Simulation summary

monoclinic NbP2Ta (Pc) | rev-vdW-DF2 (remark: doubtful: it includes the strain energy of another functional's geometry) | E_form -1.0 eV/atom
TiNiCu (I4mm) | DFT (PBE) | near-Fermi-level density of states (DOS, window half-width ≈ 0.4 eV) 0.517 states/eV per atom
wurtzite HgS, (10-10) face, 10.8 Å thick film | r²SCAN+D4 (remark: doubtful: it includes the strain energy of another functional's geometry) | surface energy σ 0.3 J m⁻²
trigonal Mo4S5Te3 (P3m1), sulfur-site selenium (site 1 of 5), 1/20 substitution | r²SCAN+D3(BJ) | ΔE_sub 0.3 eV
Ge, (111) face, H-terminated 16.4 Å slab | DFT (PBE) | VBM depth below vacuum 4.4 eV
orthorhombic Ag2Ni (Fmmm) | DFT (PBEsol) (remark: doubtful) | near-Fermi-level density of states (DOS, window half-width ≈ 0.4 eV) 0.781 states/eV per atom
monoclinic Ge2SSe (P2_1/m), sheet, 1 ML | DFT-LDA (remark: doubtful: it includes the strain energy of another functional's geometry) | E_form -0.2 eV/atom
rhombohedral Al2O3 (R-3), (11-20) face, 4.8 Å thick film | PBE+D3(BJ) (remark: doubtful: it includes the strain energy of another functional's geometry) | surface energy σ 1.8 J m⁻²; vs measured: Al2O3 (phase not stated): mean surface energy = 0.905 J/m² (polycrystal)